MgPd3 (P63/mmc) by r2SCAN => C33 223.6 GPa, C44 31.23 GPa, ν (Hill average) 0.403, polycrystalline P-wave velocity 4.388 km/s, polycrystalline shear wave velocity 1.768 km/s, θD^el 240.3 K
Sr5PbSe6 (P-31m, no. 162), at the lattice parameters of Sr5PbTe6 by r2SCAN => C33 60.69 GPa, C44 10.41 GPa, ν (Hill average) 0.152, polycrystalline P-wave velocity 3.035 km/s, polycrystalline shear wave velocity 1.944 km/s, θD^el 189.4 K
CSe2 (carbon diselenide) (P42/mnm, no. 136) by r²SCAN+D3(BJ) => C33 7.80 GPa, C44 3.55 GPa
KB2BiO6 (R-3, no. 148) by HSE06 => C33 53.85 GPa, C44 18.83 GPa, ν (Hill average) 0.261, polycrystalline P-wave velocity 4.649 km/s, polycrystalline shear wave velocity 2.646 km/s, θD^el 367.6 K
HfTiPd2Ge4 (P4mm) by HSE06 => C33 201.2 GPa, C44 75.80 GPa, ν (Hill average) 0.282, polycrystalline P-wave velocity 4.895 km/s, polycrystalline shear wave velocity 2.699 km/s, θD^el 353.1 K
LaLiGa (P63/mmc, no. 194) by r2SCAN => C33 38.19 GPa, C44 7.05 GPa, ν (Hill average) 0.328, polycrystalline P-wave velocity 3.404 km/s, polycrystalline shear wave velocity 1.723 km/s, θD^el 200.5 K
δ-molybdenum mononitride (P63mc, no. 186) by PBEsol => C33 794.5 GPa, C44 293.1 GPa, ν (Hill average) 0.235, polycrystalline P-wave velocity 8.557 km/s, polycrystalline shear wave velocity 5.034 km/s, θD^el 775.4 K
GeZrO3 (R3m, no. 160) by PBEsol => C33 108.2 GPa, C44 35.56 GPa, ν (Hill average) 0.343, polycrystalline P-wave velocity 5.856 km/s, polycrystalline shear wave velocity 2.863 km/s, θD^el 395.5 K